Calculated properties

Compound & Space group & Method & Result \\
\hline
RaMn$_2$O$_4$ & P2$_1$/m & HSE06 & sizes of the largest moments within atomic spheres (Mn) 3.34 μB \\
Ce$_4$PaO$_{10}$ & I4/m & HSE06 & sizes of the largest moments within atomic spheres (Ce) 0.47 μB \\